First-principles data

[r²SCAN+rVV10] Zr6FeAl2 in P-62m, (10-10) surface: surface energy per unit area = 1.95 J m⁻²
[the study of a defect (r²SCAN, against HSE06's band edges, with one trapped carrier's self-interaction removed)] Ca6HfO8 (calcium hafnium oxide) in Fm-3m, calcium self-interstitial (Ca_{i}): formation energy of the defect with the Fermi level at mid-gap, under growth conditions that favour it = -2.85 eV, midgap interstitial formation energy E_form relative to the elemental phase = -3.37 eV
[r2SCAN] Nb2Mo intermetallic in I4/mmm, (213) slab: surface energy per unit area = 2.82 J m⁻²
[HSE06] HgBeS2 in I-42d, neutral S vacancy, S-rich: ΔEf = 2.03 eV
[HSE06] ScInS3 in C2/m: calculated minimum direct energy gap = 0.90 eV, calculated band gap including spin-orbit coupling = 0.90 eV
[r2SCAN] CuV2Te4 (copper vanadium telluride) in Pm: B0 = 51 GPa
[HSE06] FeSbTe in P21/c: calculated band-gap energy = 0.73 eV
[a hydrogen-like model (on r²SCAN's band mass)] ZnCu2SiTe2S2 in C2, lithium-on-zinc substitution (LiZn) (remark: a hydrogen-like estimate): acceptor charge transition level referenced to the VBM = 0.08 eV, deepest defect transition level, from the nearer of the VBM and CBM = 0.08 eV
[r2SCAN] AgFeS2 in I-42d, (001) surface (remark: may be polar): surface energy per unit area = 0.73 J m⁻²
[r2SCAN] CaLaCo4Ge4 in P4/mmm: volume = 16.8 Å^3/atom
[r2SCAN] FeCo4Ga3 intermetallic in P4/mmm: volume = 11.6 Å^3/atom
[r2SCAN] fluorite-type strontium dibromide: calculated minimum direct energy gap = 5.00 eV
[r²SCAN+rVV10] Li2SrSiO4 (lithium strontium orthosilicate) in P3121: volume = 11.2 Å^3/atom
[r²SCAN+rVV10] ScNbNi2Sn2 in R3m: B0 = 133 GPa
[r2SCAN] Sr2Zn2In intermetallic in C2/c, (101) slab: surface energy per unit area = 0.67 J m⁻²
[r2SCAN] MgBeSn2P4 in I-4, (100) surface: adsorption energy of the undissociated H2 molecule with the r²SCAN meta-GGA = -0.10 eV